First-principles data

Task: estimate the r2SCAN-D4/SMD//B3LYP-D4 result for the aqueous oxidation of the Ge-Ge bond of GeF3-GeH3 (a cluster model of germanium) by peracetic acid (3 further explicit waters, etchant at 1 mol/L, multistep oxidation) (remark: this method missed its lab check; B3LYP-D4 and ωB97M-V disagree, so the saddle may be misplaced; ωB97M-V's barriers for Ge and SiGe are far above those from measured etch rates).
Answer: effective activation Gibbs energy at 25 °C (maximum rise above the lowest preceding minimum, reactants included) 43.6 kJ/mol and log10(k_Eyring/s⁻¹) per bond at 25 °C with 1 mol/L etchant 5.2

Q: What does PBE0-D3(BJ)/SMD//B3LYP-D4 give for the aqueous cleavage of the Ge-Ge bond of Ge(GeH3)(OH)2-GeH3 (a cluster model of germanium) by two HF (3 further explicit waters, etchant at 1 mol/L, its parts already together, an alternative to the lowest path found, direct path with no adduct) (remark: this method missed its lab check; ωB97M-V's barriers for Ge and SiGe are far above those from measured etch rates)?
A: The effective activation Gibbs energy at 25 °C (maximum rise above the lowest preceding minimum, reactants included) is 147.3 kJ/mol.

Task: estimate the ωB97M-V/C-PCM//B3LYP-D4 result for the aqueous cleavage of the Si-O bond of Si(CH3)3-OSi(OH)3 (a cluster model of a silylated oxide or low-k film) by acid hydrolysis with H3O⁺ (3 further explicit waters, etchant at 1 mol/L, direct path with no adduct) (remark: this method missed its lab check; probably too high, as the hydronium must stay beside the bond).
Answer: effective activation Gibbs energy at 25 °C (maximum rise above the lowest preceding minimum, reactants included) 93.0 kJ/mol and log10(k_Eyring/s⁻¹) per bond at 25 °C with 1 mol/L etchant -3.5

Q: What does LC-ωPBE-D3(BJ)/SMD//B3LYP-D4 give for the silicon nitride wet-etch step in which aqueous F⁻ with NH4⁺ breaks the Si-N bond of the model cluster Si(OH)3-NH2 (3 further explicit waters, etchant at 1 mol/L, its parts already together, an alternative to the lowest path found, associative path) (remark: this method missed its lab check; ωB97M-V's Si-N barriers are far below those from measured etch rates)?
A: The effective activation Gibbs energy at 25 °C (maximum rise above the lowest preceding minimum, reactants included) is 44.5 kJ/mol.

Q: What does r2SCAN-D4/SMD//B3LYP-D4 give for the reaction of H3PO4 with GeF3–OGe(OH)3 (model compound for GeO2) that cleaves the Ge–O linkage in aqueous solution (3 further explicit waters, etchant at 1 mol/L, an alternative to the lowest path found, associative path) (remark: this method missed its lab check; rough, as a constrained structure stands in for a saddle)?
A: The effective activation Gibbs energy at 25 °C (maximum rise above the lowest preceding minimum, reactants included) is 47.6 kJ/mol.

Q: What does LC-ωPBE-D3(BJ)/SMD//B3LYP-D4 give for the aqueous cleavage of the Si-O bond of Si(OH)2-O in the ring Si(OH)2O(Si(OH)2O) (a cluster model of strained SiO2) by F⁻ (3 further explicit waters, etchant at 1 mol/L, associative path) (remark: this method missed its lab check)?
A: The effective activation Gibbs energy at 25 °C (maximum rise above the lowest preceding minimum, reactants included) is 27.4 kJ/mol and the log10(k_Eyring/s⁻¹) per bond at 25 °C with 1 mol/L etchant is 8.0.

Task: estimate the LC-ωPBE-D3(BJ)/SMD//B3LYP-D4 result for the aqueous reaction in which H2O2 oxidizes the silicon–silicon bond of SiH(OH)-Si on an edge of the hydrogen-capped ten-silicon cage representing the silicon (100) face (3 further explicit waters, etchant at 1 mol/L, multistep oxidation) (remark: this method missed its lab check).
Answer: effective activation Gibbs energy at 25 °C (maximum rise above the lowest preceding minimum, reactants included) 105.7 kJ/mol and log10(k_Eyring/s⁻¹) per bond at 25 °C with 1 mol/L etchant -5.7

Q: What does PBE0-D3(BJ)/SMD//B3LYP-D4 give for the aqueous oxidation of the Ge-Ge bond of GeH(GeH3)(SiH3)-GeH3 (a cluster model of SiGe) by peracetic acid (3 further explicit waters, etchant at 1 mol/L, one-step oxidation) (remark: this method missed its lab check; B3LYP-D4 and ωB97M-V disagree, so the saddle may be misplaced; ωB97M-V's barriers for Ge and SiGe are far above those from measured etch rates)?
A: The effective activation Gibbs energy at 25 °C (maximum rise above the lowest preceding minimum, reactants included) is 133.3 kJ/mol and the log10(k_Eyring/s⁻¹) per bond at 25 °C with 1 mol/L etchant is -10.6.